Computed values

Calculations on beta-Cr₂N (+1.5% (0001) biaxial strain, out-of-plane dimension fixed) with DFT (PBEsol) yield a density of states within about 0.2 eV of the Fermi energy of 1.015 states/eV per atom, an elastic strain energy of 8.867 meV/atom and a mean in-plane normal stress in the tension-positive convention of 9.702 GPa.